DFT results

With r²SCAN+rVV10, we obtain for the reaction Sr-O + H2 → Sr-H + H-O of one molecule with one Sr-O bond in glassy SrTiO3 (at one 2.54 Å bond picked for a low transition state, with the attacked Sr bonded to 7 O, and the leaving O to 1 Ti and 3 Sr at angles of 100°, 104° and 146° to the bond, in the product) (remark: a learned potential made the glass; other bonds change too; reducing the cations instead may be far more favourable; the attacked bond doesn't fully break) a Bader effective charge of the Sr being attacked of 1.62 e, a Bader charge of the leaving oxygen of -1.32 e, a Bader charge on the attacking H atom of the molecule of -0.64 e and a Bader effective charge of the H atom that undergoes transfer of 0.54 e.